First-principles data

amorphous Ga-Zn oxide (Ga:Zn = 5:1), Ga atom (bonded to 4 O; 2.97 Å from the defect) at interstitial H (charge -1; as H on metal; nearest metals Ga at 1.6 Å, Zn at 1.9 Å, Ga at 3.0 Å, Ga at 3.2 Å and Ga at 3.2 Å) by r²SCAN (remark: such values missed their lab check; a learned potential made the glass; usually not the lowest form at this charge) => ⁷¹Ga quadrupole coupling constant (C_Q) -11.6 MHz, asymmetry parameter η of the electric field gradient tensor 0.88
pristine ruthenium (0001) substrate, surface Ru atom (bonded to 9 Ru, and to Cl and W of the adsorbate; 0.1 Å above the adsorbate-free surface's top heavy atom; one of 2 alike) beside reacted WCl6 (split into Cl4W (on Ru) and 2 × Cl (on Ru)), adsorbate coverage of 0.99 per nm² by r2SCAN ΔSCF on r2SCAN+rVV10 geometries (remark: its lab check passed, but had no case like this; other products may be lower) => Ru 3d5/2 core-level binding energy (CLBE, Fermi-level reference, aligned to one measured peak) 279.73 eV, ΔBE(Ru 3d5/2) vs. the substrate peak -0.26 eV, Ru 3d5/2 XPS shift due to initial-state effects, measured from the substrate's own peak -0.24 eV, Ru 3d5/2 XPS shift due to final-state effects, measured from the substrate's own peak -0.02 eV
CoSi2 (space group Fm-3m), interstitial Re next to a vacancy of Co, in a hole beside the vacant site by RPBE + defect scattering theory (remark: not checked against measurements) => residual resistivity increase per at.% of defects, dilute limit 22.7 μΩ cm per at.%
F-43m AlP host with carbon incorporated at 3.12% of the phosphorus lattice positions (7.6×10²⁰ cm⁻³), periodic charge-neutral doping, pristine r2SCAN lattice constants, SOC not included by LAK on r2SCAN geometries (remark: not checked against measurements) => number of valence-band holes per acceptor 1
AuAl$_{2}$ (purple gold) (space group Fm$\bar{3}$m, No. 225), vacancy-assisted Mo migration, on the Al sublattice, in a pair with one Al vacancy by r²SCAN (remark: not checked against measurements; may not be converged with the cell's size) => solute–vacancy binding energy (positive = attractive) 1.16 eV
conversion of HF and HfF$_{3}$(NH$_{2}$) to NH$_{3}$ and HfF$_{4}$ in an aqueous medium, solutes in molecular (undissociated) form, 1 M in pure water, implicit solvation only by r2SCAN-D4/SMD//B3LYP-D4 (remark: checked against only a few measurements; the continuum hydrates HF too weakly) => Gibbs free energy of reaction at 25 °C -117.9 kJ/mol
amorphous In-Zn-O with In:Zn = 1:1, O atom (bonded to 1 In and 2 Zn; 3.08 Å from the defect) at an O vacancy (charge 0; the missing O was bonded to 1 In and 2 Zn; nearest metals Zn at 1.7 Å, In at 1.8 Å, Zn at 2.3 Å, Zn at 3.4 Å and Zn at 3.5 Å) by r²SCAN (remark: such values missed their lab check; a learned potential made the glass; the structure isn't a minimum in HSE06) => ¹⁷O quadrupole coupling constant (C_Q) 4.67 MHz, asymmetry parameter η of the electric field gradient tensor 0.52
amorphous phase of In-Ga-Zn-O with 3:1:2 cation stoichiometry, nearest metal to an H on metal at interstitial H (charge -1) by LAK ΔSCF on r2SCAN geometries (remark: not checked against measurements; a learned potential made the glass; without the cell's charged background, about 0.2 eV higher per unit of positive charge; some sites aren't minima in HSE06; some sites include a lasting rearrangement of the glass; most sites probably have a lower form) => avg. ΔBE(Ga 2p) (5 Ga sites, vs. mean Ga BE of the defect-free film) -0.04 eV, lower end of the range of Ga 2p binding-energy shifts ΔE$_{b}$ at 5 Ga sites (zero at the Ga mean of the film without defects) -0.32 eV, shift in Ga 2p core-electron binding energy (ΔCEBE) from the Ga average of the film without defects, maximum of 5 gallium sites 0.20 eV, avg. ΔBE(Zn 2p) (13 Zn sites, vs. mean Zn BE of the defect-free film) 0.04 eV, lower end of the range of Zn 2p binding-energy shifts ΔE$_{b}$ at 13 Zn sites (zero at the Zn mean of the film without defects) -0.37 eV, shift in Zn 2p core-electron binding energy (ΔCEBE) from the Zn average of the film without defects, maximum of 13 zinc sites 0.54 eV
oxidative addition reaction [Cu(acac)] + H$_2$O → [CuH(acac)(OH)] in the gas phase, acac: acetylacetonate by ωB97X-D3(BJ) => entropy of activation at 298 K and 1 bar (singlet pathway, from separated reactants) -142.2 J/(mol K), ZPVE term in the enthalpy barrier for the singlet channel with respect to infinitely separated reactants -1.7 kJ/mol
short-circuited Pt/o-Hf$_{0.5}$Zr$_{0.5}$O$_{2}$/Pt heterostructure (polar Pca2_1 phase, all layers (111)-oriented), 6 cation planes thick, ordered alloy, fcc Pt strained to fit the film, abrupt single-domain model, polarization counted from cubic fluorite, with Y in place of all the outermost cations and 1/2 O removed for each outermost cation at its top interface, polarized toward the top interface, planes counted from the interface that the polarization points away from by r2SCAN+rVV10 (remark: not checked against measurements; an electrode reconstructed) => cation–anion polar displacement along the film normal in cation plane 1 0.14 Å, cation–anion polar displacement along the film normal in cation plane 2 0.18 Å, cation–anion polar displacement along the film normal in cation plane 3 0.18 Å, cation–anion polar displacement along the film normal in cation plane 4 0.17 Å, cation–anion polar displacement along the film normal in cation plane 5 0.19 Å
amorphous In-Zn-O with In:Zn = 2:1, O atom (neighbours Zn at 1.91 Å (which has 4 O), In at 2.08 Å (6 O), In at 2.12 Å (5 O)), sample 1, generated by quenching, no defect introduced, smeared by 1 eV, energy axis anchored to the peak position measured for ZnO by r2SCAN with half a core hole (remark: such values missed their lab check; a learned potential made the glass) => O K-edge XANES onset energy at σ = 0.25 Mb 531.30 eV, spectral centroid E$_{c}$ of the oxygen K-edge absorption in the range 528 to 548 eV 538.31 eV, energy of the 1st of 3 peaks in the oxygen K-edge X-ray absorption spectrum 534.2 eV, energy of the 2nd of 3 peaks in the O K-edge XANES 538.4 eV, hν at O K-edge XAS peak 3 of 3 543.3 eV
monoclinic hafnia (space group P2$_{1}$/c, No. 14), $\mathrm{Ni_{i}}$, net spin moment: 1 μB for charge -1, 0 μB for charge -2 by HISS (remark: one charge is never the lowest (negative U); a lower electronic state was found; one vibration describes it poorly; such barriers missed their lab check, and real ones can be far lower) => classical e⁻ capture barrier (CCD curve crossing, q$_{initial}$ = -1) 0.29 eV, ΔE$_{b}$ for e⁻ capture (Marcus), initial charge state -1 0.16 eV
reaction Rh(MeCp)(chd)* + O* → Rh(chd)* + cyclo[C(CH3)(O)CHCHCHCH]* on Rh(100), chd: 1,3-cyclohexadiene by optB88-vdW//rev-vdW-DF2 (remark: the same calculation in rev-vdW-DF2 missed its lab check; an adsorbed state has a lower form, perhaps behind a barrier; the path may rise further; only an estimate, as no saddle converged) => activation barrier from reactants adsorbed at infinite separation 0.37 eV
amorphous In-Ga-O with In:Ga = 2:1, Ga atom (bonded to 4 O; 3.82 Å from the defect) at an O vacancy (charge +2; the missing O was bonded to 3 In; nearest metals In at 1.8 Å, In at 2.1 Å, In at 2.5 Å, In at 3.3 Å and Ga at 3.3 Å) by LAK on r2SCAN geometries (remark: such values missed their lab check; a learned potential made the glass; includes a lasting rearrangement of the glass) => ⁷¹Ga quadrupole coupling constant (C_Q) 26.9 MHz
BN (boron nitride) (space group F$\bar{4}$3m, No. 216), $\mathrm{Mn_{B}}$, charge -1, spin 5/2, about Td symmetry, nucleus: N with 4 B at 1.56 to 1.59 Å, 3.0 Å from the atom with the most spin, mean of 12 alike by HSE => principal component of A(¹⁴N) with the smallest absolute value 0.18 MHz, ¹⁴N principal hyperfine coupling constant (middle by magnitude) 0.20 MHz, ¹⁴N hyperfine A-tensor eigenvalue with the largest absolute value 0.85 MHz, core polarisation term of the ¹⁴N isotropic HFCC -0.05 MHz
ScF$_{3}$(100) slab at its fivefold-coordinated site, reaction Sc* + 3 F* + 3 HNMe2(g) → Sc vacancy + Sc(NMe2)3(g) + 3 HF(g) at a top Sc atom (originally bonded to 5 F), A = 1.62 nm² per surface cell by ωB97M-V//r2SCAN+rVV10 (remark: r2SCAN+rVV10 missed its lab check on which materials etch; includes a rearrangement of the surface; the vacancy's form may be peculiar to r2SCAN+rVV10) => overall ΔE per removed atom 9.58 eV